PBE, from the optical spectrum run on tetragonal BaPd₂Te₂ (No. 139), wavelength: 633, thickness: 10 finished: free-carrier plasma frequency ωp = 3.80 eV
r2SCAN run on rhombohedral LaThPbSb (No. 160) finished: density ρ = 8.40 g/cm³, formation energy ΔEcp relative to the most competing phases = 18 meV per atom, cohesive energy (E_coh) = 4.80 eV/atom, density of states at the Fermi energy = 0.18 per eV per atom